First-principles data

amorphous InGaZnO4 of low density (4.75 g/cm³), O atom (bonded to 1 In, 1 Ga and 1 Zn; 2.91 Å from the defect) at an O vacancy holding two H (charge +2; as one H on metal and a hydroxyl; the missing O was bonded to 2 In, 1 Ga and 1 Zn; nearest metals Ga at 1.9 Å, In at 2.2 Å, In at 2.6 Å, Zn at 2.6 Å and Zn at 3.5 Å)
functional: r2SCAN
remark: not checked against measurements; a learned potential made the glass; without the cell's charged background, about 0.2 eV higher per unit of positive charge; with the core hole its sign may differ
O 1s XPS binding energy shift (initial-state approximation) referenced to the mean of all O sites in the defect-free film: 0.45 eV
initial-state O 1s core-level binding energy shift relative to the same atom in the defect-free structure: 0.20 eV